crystal & case & theory & remark & k$_{ion}$ (Maxwellian electrons, k$_{BT}$ = 2 eV) [m³/s] & k$_{ion}$ (Maxwellian electrons, k$_{BT}$ = 3 eV) [m³/s] \\
\hline
gaseous HfBr & name: hafnium monobromide & binary-encounter-Bethe (BEB) theory on Hartree-Fock orbitals with an ωB97M-V threshold & not checked against measurements; its ionization threshold is unsure & 1.6e-15 & 7.8e-15 \\